{"compound": "diamond cubic Si", "measured": "smallest direct gap = 3.4 eV (300 K)", "method": "r2SCAN", "theoretical smallest direct gap [eV]": 2.751}
{"compound": "Ga2ScN3", "space_group": "Cmc21, orthorhombic", "method": "PBEsol", "highest zone-centre vibration of the computed cell [cm⁻¹]": 647.7}
{"compound": "β-Si3N4", "system": "O replacing N (O_N) (site 1 of 2), 1 out of 24", "measured": "undoped Si3N4 (amorphous): band gap = 5.0 eV (approximate value)", "method": "GFN1-xTB (tight binding)", "theoretical widest gap near the Fermi level [eV]": 4.226, "theoretical gap between filled and empty levels [eV]": 0.000}
{"compound": "Sn2ZnNiMg2(11-20) surface", "space_group": "R3m, rhombohedral", "system": "8.7 Å thick film", "method": "PBEsol", "mean distance to the nearest neighbour [Å]": 2.579, "distance between the film's outermost nuclei [Å]": 6.838, "shortest distance between two atoms [Å]": 2.478}